| Compound | Symmetry | Method | Net moment [μB per atom] |
|---|---|---|---|
| SrMgIn3 | I-4m2, tetragonal | DFT-r2SCAN | 0.0 |